Computed values

Task: estimate the r2SCAN+U result for FeSnO2F2 (Pmn21).
Answer: magnetization M 0.00 μB/atom

Task: estimate the HSE06 result for gadolinium oxyselenide (P-3m1).
Answer: magnetization M 0.00 μB/atom

Q: What does r²SCAN give for tetragonal CsAuI3?
A: The magnetization M is 0.00 μB/atom.

Q: What does HSE06 give for Sr2PtTiO6 (I4/m)?
A: The magnetization M is 0.00 μB/atom.

Task: estimate the r2SCANh result for CoIBr (I2_12_12_1).
Answer: magnetization M 0.00 μB/atom

Task: estimate the PBE result for Cs2SO4 (P-3m1).
Answer: magnetization M 0.00 μB/atom

Q: What does r²SCAN give for ordered Mg0.5Zn0.5Pd (I4/mmm)?
A: The magnetization M is 0.00 μB/atom.

Q: What does r²SCAN give for MnHg7O2 (manganese mercury oxide) (C2/m)?
A: The magnetization M is 0.00 μB/atom.